DFT results

[PBEsol+SOC] Al2PrSi2 (10-11) surface (space group P-3m1, #164), film 6.4 angstroms in thickness: net spin moment = 0.47 μ_B/atom